Calculated properties

When the (100) facet of AmOCl in P4/nmm, no. 129 (7.9 Å thick film) is calculated with DFT-PBEsol, the surface energy is 0.69 J/m^2. When the (001) facet of Cr₂CoSe₄ in C2/m, no. 12 (16.3 Å thick film) is calculated with SOGGA, the near-Fermi-level density of states (DOS, window half-width ≈ 0.2 eV) is 0.679 states/eV per atom, the spin polarization P close to the Fermi level is 31.65 % and the largest on-site spin moment is 2.979 Bohr magnetons.